| Compound | System | Theory | Distance r(P–Hf) to the nearest Hf (counting atoms neighbouring P or its initial position) [Å] | P–Hf bond-stretching force constant (closest Hf atom among the neighbours of P and of its original site) [eV/Å²] | 4th shortest P···O contact distance among O atoms adjacent to P or to its initial position [Å] | Longitudinal spring constant between phosphorus and its 4th nearest oxygen atom among the neighbors of its relaxed and initial positions [eV/Å²] | P–Hf distance for the 2nd nearest Hf atom among the neighbors of P and of its initial site [Å] | P–Hf stretching force constant for the 2nd nearest Hf atom among the neighbors of P and of its initial site [eV/Å²] |
|---|---|---|---|---|---|---|---|---|
| monoclinic hafnium oxide | P incorporated on the O sublattice, net defect charge +5, phosphorus displaced on relaxation to a quasi-interstitial position by the empty threefold oxygen site | r²SCAN | 2.56 | 10.2 | 2.74 | -0.1 | 2.79 | 5.9 |